DFT results

FrKNaAuTe2 (space group P3m1), cell parameters taken from FrKAgAuTe2 by HSE06 hybrid DFT → calculated band gap 0.2 eV
Sn4CdTe5 (space group I4) by MS0 → calculated band gap 0.0 eV
Zr6InSi (space group P-6m2) by HSEsol → calculated band gap 0.0 eV
C6H8N2 (space group P21/c) by HSE06+D3(BJ) → calculated band gap 4.0 eV
Ba3CrN3 (space group Cmcm) by HSE06 hybrid DFT → calculated band gap 0.0 eV
ordered InP0.875Sb0.125 (space group P-4m2), cell parameters taken from In8As7Sb by GW (G0W0@HSE06) → calculated band gap 0.5 eV
Pd6SiC2 (space group P-6), on the lattice of Ti6SiC2 by MS-B86bl → calculated band gap 0.0 eV
NaBiSn2O6 (space group C2/m) by LDA+U → calculated band gap 2.1 eV
Ti7Bi (space group I4/mmm), +3% biaxial strain parallel to (110) by r2SCAN meta-GGA → calculated band gap 0.0 eV
Pd15AgSn4 (space group P4/mmm) by r2SCAN meta-GGA → calculated band gap 0.0 eV
Ba6MoWO12 (space group R-3), +2% biaxial strain in the (10-10) plane by DFT-LDA → calculated band gap 2.5 eV
WS3 (space group Pm-3m), uniaxially strained by +1% along [111] by DFT (PBEsol) → calculated band gap 0.0 eV